Task: estimate the r²SCAN+U result for monoclinic NiRhCm<sub>2</sub>O<sub>6</sub> (#14).
Answer: average QTAIM charge of Ni 1.33 e, average QTAIM charge of Rh 1.49 e, average Bader charge of Cm 2.16 e and average QTAIM charge of O -1.19 e

Q: What does r²SCAN+rVV10 give for rhombohedral KTlSr<sub>2</sub>Br<sub>6</sub> (#146)?
A: The average QTAIM charge of K is 0.86 e, the average QTAIM charge of Tl is 0.70 e, the average QTAIM charge of Sr is 1.59 e and the average QTAIM charge of Br is -0.79 e.